With HSE06, we obtain for In-site Cd in ordered ZrPdAgIn0.5Al0.5 in P-4m2 (site fraction 1/4) a density of states within about 0.4 eV of the Fermi level of 0.369 states/eV per atom.

With r2SCAN, we obtain for the (110) surface of Ta2VFe in Fm-3m (4.3 Å film) a mean distance to the nearest neighbour of 2.474 Å, a distance between the film's outermost nuclei of 2.249 Å and a shortest distance between two atoms of 2.428 Å.

With HSE06, we obtain for the (110) surface of AuSbTe in C2/c (4.2 Å slab) an ionization energy of 4.9 eV.

With PBEsol, we obtain for the (001) surface of bct tin in I4/mmm (6.7 Å slab) a mean distance to the nearest neighbour of 3.038 Å, a distance between the film's outermost nuclei of 4.341 Å and a shortest distance between two atoms of 3.038 Å.

With HSE06, we obtain for the (10-10) surface of Sc3Pt3CuGe2 in P-62m (22.7 Å film) a work function of 3.9 eV.

Calculations on the (010) surface of BiAsS3 in Pnma (5.7 Å slab) with LDA yield an electron affinity of 4.8 eV.

With LDA, we obtain for the (100) surface of Na2MgSnSe4 in I-4 (13.8 Å film) (remark: doubtful: it includes the strain energy of another functional's geometry) a surface energy of 0.4 J/m2.

With LDA, we obtain for a neutral H interstitial in YHBr2 in R3m (28-atom cell) a computed widest gap near the Fermi level of 3.449 eV and a computed gap between filled and empty levels of 0.000 eV.

With GW (G0W0 from r²SCAN), we obtain for the (001) surface of ordered Ge0.75Si0.25 in P21/m (hydrogen-terminated film, 13.0 Å thick) a computed smallest direct gap of 1.452 eV.

Calculations on Ti5VRh6 in Immm with PET-OMat-S (machine-learned potential) yield a volume of 15 Å³/atom.

Calculations on the (100) surface of La3B4 in Immm (7.9 Å slab) with HISS yield a density of states within about 0.2 eV of the Fermi level of 0.423 states/eV per atom.

Calculations on Mn4NiPd3 in I4/mmm with PBEsol (remark: not the ground state) yield an energy of mixing from MnPd and MnNi in the P4/mmm structure of 36.87 meV/atom.

Calculations on the (100) surface of Rb2NbO3F in I4mm (8.0 Å slab) with PBEsol yield an electron affinity of 1.2 eV.

Calculations on a neutral S vacancy defect (site 2 of 4) in CdZn5S4Te2 in P3m1 (vs. pure elements, 36 atoms/cell) with r²SCAN+SOC (remark: doubtful: it includes the strain energy of another functional's geometry) yield a formation energy of 4.0 eV.

Calculations on BiIn3Se6 in P21/m with PBEsol yield a computed widest gap near the Fermi level of 0.985 eV and a computed gap between filled and empty levels of 0.985 eV.

With r2SCAN, we obtain for Co-site Fe in CoAuSn2 in P-3m1 (site fraction 1/9) (remark: doubtful) a net spin moment of the cell of 1.764 μB.

With PBEsol, we obtain for ScAgSe2 in P-3m1 a volume of 21 Å³/atom.

Calculations on Mn2TiSe4 in Cm with HSE06 (remark: doubtful: it includes the strain energy of another functional's geometry) yield a formation energy of -1.1 eV/atom.

Calculations on a neutral As vacancy defect (site 5 of 6) in Al7As6Sb in R3m (vs. pure elements, 42 atoms/cell) with HSE06 (remark: doubtful: it includes the strain energy of another functional's geometry) yield a formation energy of 4.7 eV.

With PBEsol+DMFT, we obtain for Te-site P in CrPd5Te in P4/mmm (site fraction 1/4) (remark: not the ground state) a largest lasting moment of a d shell in the paramagnet of 4.522 μB and a largest instantaneous moment of a d shell of 4.584 μB.

Calculations on the (001) surface of filled β-Mn-type Mo3Pd2N (8.5 Å slab) with HSE03 yield a work function of 4.3 eV.

With PBEsol, we obtain for Ru-site Si in orthorhombic ruthenium diboride (site fraction 1/8) a substitution energy of 2.8 eV.

Calculations on the (10-10) surface of InGa3Al2N6 in P31m (9.6 Å slab) with r²SCAN+rVV10 yield an electron affinity of 3.9 eV.

With HSEsol, we obtain for the (100) surface of VPd7 in I4/mmm (7.7 Å slab) a computed band gap of 0.0 eV.

Calculations on ordered Mg0.2Hg0.8Se0.2Te0.8 in Imm2 with r2SCAN yield a volume of 34 Å³/atom.

Calculations on the (0001) surface of V4Mo3 in R-3m (18.6 Å slab) with LDA yield a density of states within about 0.2 eV of the Fermi level of 0.914 states/eV per atom.

With HSE06, we obtain for Al-site Ge (next to 8 Al and 4 Mg) in MgAl2 in Fddd (site fraction 1/16) (remark: doubtful: it includes the strain energy of another functional's geometry) a substitution energy of 0.2 eV.

Calculations on ZrRh5Al4 in P4/mmm with r2SCAN yield a volume of 14 Å³/atom.

Calculations on Cd-site Ga in Ba2CdSe3 in Pnma (site fraction 1/8) with PET-MAD-S 1.6+D3(BJ) (machine-learned potential) yield a substitution energy of 0.4 eV.

With MACE-MPA-0 (machine-learned potential), we obtain for La3ZnCd2Ga9 in F222 a transverse speed of sound in a polycrystal of 2.192 km/s and an elastic Debye temperature of 262.3 K.

Calculations on Te-site I in Sb2Se2Te in R3m (site fraction 1/7) with r²SCAN+D3(BJ)+SOC (remark: doubtful: it includes the strain energy of another functional's geometry) yield a substitution energy of 0.0 eV.

Calculations on Pr substituting for La in La2Sn2O7 in Fd-3m (1 in 8) with PBEsol yield a lattice constant a of 10.68 Å, a mean distance from the doped site to its 8 nearest neighbours of 2.507 Å and a change in volume per atom of -0.402 %.